We ran r²SCAN on the Sr–Ca complex (SrHf–CaHf) in baddeleyite-type HfO2 (remark: the host may rearrange around Ca_Hf–Sr_Hf(-1); the host may rearrange around Ca_Hf–Sr_Hf(-2)) and found that its (-2/-1) CTL above the VBM is 0.36 eV.